Calculated properties

Formula & Space group & Case & Theory & Result \\
\hline
zinc-blende BP & F$\bar{4}$3m & - & r2SCAN & average partial charge on boron by Bader partitioning 0.64 e; average partial charge on phosphorus by Bader partitioning -0.64 e \\
LaIr3P2 & C2/m & 193Ir Mössbauer spectrum & r2SCAN & average Mössbauer isomer shift (IS) referenced to iridium metal -0.70 mm/s \\